Computed values

SG4 run on SrAuAg (space group Pnma), (110) surface, 6.0 Å film finished: work function = 3.32 eV
HSE06 run on NiAgCu₄Al₂ (space group No. 160) finished: density of states within about 0.4 eV of the Fermi level = 0.221 states/eV per atom
r²SCAN run on Cs₂IrOCl₅ (space group No. 63), neutral Cl self-interstitial (Clᵢ), 36-atom simulation cell, with respect to the elemental phases (remark: doubtful: it includes the strain energy of another functional's geometry) finished: defect formation energy = 0.45 eV
rev-vdW-DF2 run on YScAl2N4 (space group R3m), (11-20) surface, 4.7 Å film (remark: doubtful: it includes the strain energy of another functional's geometry) finished: surface energy = 2.52 J/m2
PBEsol+D3 run on In₂Ga₂Se₅Te (space group No. 8), 2D sheet, 2 ML (remark: doubtful) finished: work function = 5.55 eV
SevenNet-0 (machine-learned potential) run on hafnium mononitride (space group No. 194) finished: energy of formation = -1.77 eV/atom; vs observed: HfN (B1, Fm-3m): formation enthalpy = -88.2 kcal/mol, or -1.91 eV/atom (298 K)
mBEEF run on SrYGa₄ (space group No. 119) finished: density of states within about 0.4 eV of the Fermi level = 0.532 states/eV per atom
PET-OMat-S (machine-learned potential) run on MgMnIn4Se7S (space group Cm) finished: energy of formation = -0.60 eV/atom
OFR2 run on Sr₃TiAl₂O₉ (space group No. 164) finished: computed band gap = 0.00 eV
PBEsol run on Cr2FeAl (space group F-43m) (remark: doubtful) finished: lattice constant a = 5.685 Å, density = 6.755 g/cm³, mean distance to the nearest neighbour = 2.462 Å, shortest distance between two atoms = 2.462 Å
PBEsol run on Ba3SrMg8 (space group R3m), Ca substituting for Mg (site 4 of 4), 1 in 32 finished: density of states within about 0.4 eV of the Fermi level = 0.881 states/eV per atom
r²SCAN run on PdAuIn₂ (space group No. 225), (110) surface plane, d_slab = 4.7 Å finished: work function = 4.44 eV
HSE06 run on MgNi₅, (010) thin film, slab thickness of about 11 Å (remark: doubtful) finished: work function = 3.96 eV
rVV10 run on delafossite LaCuO2 (space group R-3m), Te substituting for Cu, 25% Te (remark: doubtful) finished: net spin moment of the cell = 0.000 μB, largest spin moment on one atom = 0.000 μB
HSE06 run on Ag₃Sc₂AlO₆ (space group No. 12) (remark: doubtful: it includes the strain energy of another functional's geometry) finished: energy of mixing from AgAlO2 and AgScO2 in the R-3m structure = 27.21 meV/atom
HSE06 run on Ti₄O (space group No. 47), neutral vacant O site (Va_O) (site 1 of 3), cell size N_atoms = 30 (remark: doubtful: the average over energy may be far from the value at the Fermi level itself, and can even change the other way) finished: density of states within about 0.4 eV of the Fermi level = 0.497 states/eV per atom
r²SCAN+rVV10 run on Ruddlesden–Popper Sr3Ti2O7 (space group I4/mmm), Pb substituting for Sr (12-fold site), 1 in 12 finished: computed widest gap near the Fermi level = 2.363 eV, computed gap between filled and empty levels = 2.363 eV; vs observed: undoped Sr3Ti2O7 (layered perovskite, I4/mmm): band gap = 3.2 eV
PET-MAD-S 1.6 (machine-learned potential) run on Sc4AsTe3 (space group I4/mmm) (remark: without LO-TO splitting) finished: top optical phonon = 272 cm-1
r²SCAN run on PtCu3 (space group Pm-3m), Si substituting for Pt, 1 in 8 finished: density of states within about 0.4 eV of the Fermi level = 0.306 states/eV per atom
r²SCAN run on Zr₂PdGa (space group No. 123), Al incorporated on the Ga sublattice (Al_Ga), x_Al = 12.5% finished: density of states within about 0.4 eV of the Fermi level = 0.733 states/eV per atom
r²SCAN+D3(BJ) run on indium sulphide (space group No. 8), 2D sheet, 2 ML finished: computed band gap = 1.67 eV; vs observed: bulk In2S3 (I41/amd): band gap = 1.96 eV
MACE-MPA-0 (machine-learned potential) run on Nb₅Mn₄Ru (space group No. 123) finished: volume = 14.8 Å³/atom
PBEsol run on TiMoC (space group No. 160) finished: energy of formation = -0.47 eV/atom
r²SCAN run on VPt₃ (space group No. 194), Ag incorporated on the Pt sublattice (Ag_Pt), site fraction 1/18 finished: lattice constant a = 5.514 Å, lattice constant c = 4.502 Å, mean distance from the doped site to its 12 nearest neighbours = 2.781 Å, change in volume per atom = 0.586 %